First-principles data

CaTiSe2 (space group R-3m) by DFT (r2SCAN) => density ρ 4.54 g/cc, decomposition energy (negative if stable) 91 meV/atom, cohesive energy E$_{c}$ 4.67 eV/atom, density of states at the Fermi level 0.15 per eV per atom
La$_{3}$As$_{4}$ (space group #43) by r2SCAN+rVV10 => density ρ 6.30 g/cc, decomposition energy (negative if stable) 140 meV/atom, cohesive energy E$_{c}$ 5.01 eV/atom, density of states at the Fermi level 0.66 per eV per atom
NaAgXeO2 (space group P-1) by DFT (r2SCAN) => density ρ 4.10 g/cc, decomposition energy (negative if stable) 52 meV/atom, cohesive energy E$_{c}$ 2.54 eV/atom
CaFeMoO4 (space group Pmc21) by r2SCAN+U => density ρ 5.37 g/cc, decomposition energy (negative if stable) 14 meV/atom
ErNi2O5Sc (space group Cmc21) by r2SCAN+U => density ρ 7.12 g/cc
HfMoO5 (space group Pnma) by DFT (r2SCAN) => density ρ 4.43 g/cc, decomposition energy (negative if stable) 24 meV/atom, cohesive energy E$_{c}$ 6.54 eV/atom
Zr2TiO6 (space group P-1) by DFT (r2SCAN) => density ρ 5.33 g/cc, decomposition energy (negative if stable) 14 meV/atom, cohesive energy E$_{c}$ 7.27 eV/atom
CaSnCl6 (space group R-3) by DFT (r2SCAN) => density ρ 2.90 g/cc, decomposition energy (negative if stable) 21 meV/atom, cohesive energy E$_{c}$ 3.35 eV/atom
Zn$_{2}$HgMgTe$_{4}$ (space group #82) by r2SCAN+rVV10 => density ρ 5.81 g/cc, decomposition energy (negative if stable) 11 meV/atom, cohesive energy E$_{c}$ 2.55 eV/atom
NiAs-type TiAs (space group P63/mmc) by r2SCAN+rVV10 => density ρ 5.84 g/cc, cohesive energy E$_{c}$ 5.06 eV/atom, density of states at the Fermi level 0.79 per eV per atom
P2S7 (space group P-1) by r2SCAN+rVV10 => density ρ 2.22 g/cc, decomposition energy (negative if stable) -11 meV/atom, cohesive energy E$_{c}$ 3.36 eV/atom
Cr$_{2}$S$_{3}$ (space group #167) by r2SCAN+rVV10 => density ρ 3.93 g/cc, cohesive energy E$_{c}$ 4.40 eV/atom [experiment: Cr2S3 (phase not stated): cohesive energy 4.05 eV per atom (heats of formation); Cr2S3 (rhombohedral, R-3): density 3.92 g/cm³ (theoretical density)]